Calculated properties

| formula | symmetry | system | experimental value | method | remark | result |
|---|---|---|---|---|---|---|
| 1T-hafnium(IV) telluride | P3̄m1, no. 164 | Zr atom occupying a Hf lattice site (ZrHf), sublattice concentration 1/9 | - | r²SCAN+rVV10 | doubtful: it includes the strain energy of another functional's geometry | energy of substitution -0.2 eV |
| NiSi | Pmmn | Mg substituting for Ni, 1 in 16 | - | DFT-PBEsol | - | energy of substitution 2.7 eV |
| enargite Cu₃AsS₄ | - | Mg atom occupying an As lattice site (MgAs), doped with 25% magnesium | - | DFT-r2SCAN | - | cell parameter a 7.380 Å; lattice parameter b 6.413 Å; length of lattice vector c 6.169 Å; ⟨d⟩ from the doped site to its 4 NNs 2.406 Å; relative variation of the volume per atom 0.863 % |
| Y₂Pt₃PdGe₄ | P4̄m2, no. 115 | neutral Ge vacancy defect (VGe) (site 3 of 3), 30 atoms/cell | - | DFT-HSE06 | - | DOS near EF (about ±0.4 eV) 0.389 states/eV per atom |
| LiScTl2F6 | Fm-3m | neutral Tl vacancy, 40-atom cell | - | DFT-r2SCAN | - | calculated max. energy gap near EF 5.072 eV; calculated HOMO-LUMO energy gap ΔEHL 0.000 eV |
| YZrB₄ | P6/mmm, no. 191 | (112̄0) surface plane, 6.4 Å slab | - | DFT-HSE06 | - | workfunction 3.5 eV |
| Zr4InN3 | P63/mmc | C substituting for N (site 2 of 2), 1 in 18 | - | DFT (LDA) | doubtful: it includes the strain energy of another functional's geometry | energy of substitution 2.3 eV |
| alpha-AgGaO2 | R-3m | Li substituting for Ag, 1 in 7 | undoped AgGaO2 (α, delafossite, R-3m): band gap = 2.38 eV | HSEsol | - | calculated max. energy gap near EF 2.254 eV; calculated HOMO-LUMO energy gap ΔEHL 2.254 eV |
| Sc₃Zr₃MnBi₂ | P6̄2m, no. 189 | - | - | DFT-PBEsol | - | calculated band gap 0.0 eV |
| Mg₃LaY₂Ag₃ | Amm2, no. 38 | - | - | WC | doubtful: it includes the strain energy of another functional's geometry | formation energy per atom -0.3 eV/atom |
| 2H-SnS2 | P-3m1 | V substituting for Sn, 1 in 9 | - | optB88-vdW | doubtful: it includes the strain energy of another functional's geometry | energy of substitution -0.9 eV |
| Mo₂AsS₂ | P2₁/m, no. 11 | - | - | DFT-PBEsol | without LO-TO splitting | highest Γ-point phonon frequency 446 cm⁻¹ |
| Hf₄Pd₂Ag₃Au₃ | I4mm, no. 107 | - | - | MACE-MPA-0 (machine-learned potential) | - | volume 18 Å^3/atom |
| MnGe₄Se₅ | I4, no. 79 | - | - | SevenNet-l3i5 (machine-learned potential) | - | formation energy per atom -0.2 eV/atom |
| CdSn₂O₂Br₂ | C2/m, no. 12 | 2D sheet, 1L nanosheet | - | DFT (LDA) | - | electron affinity (EA) 3.7 eV |
| ZrCo₃Si₂ | P6/mmm, no. 191 | neutral Co antisite on the Zr site (CoZr), 36 atoms/cell | - | r²SCAN+rVV10 | - | DOS near EF (about ±0.4 eV) 0.590 states/eV per atom; electron spin polarization in an energy window around EF -11.32 %; net spin magnetic moment per cell 2.325 μB; maximum site-projected spin moment 1.905 μB |